Simulation summary

According to r2SCAN meta-GGA, a Si dangling bond (backed by three Si, a centre of the Pb family) near the interface of SiO2 on Si(001) under 1.5% biaxial tension (0.9 Å into the Si from interface 1, Fermi level at the VBM of Si, against H2 molecules) (remark: one site in one model; not checked against measurements) has a formation energy from the H-passivated site (charge +1) of 1.42 eV, a formation energy from the H-passivated site (charge 0) of 1.12 eV and a formation energy from the H-passivated site (charge -1) of 1.66 eV.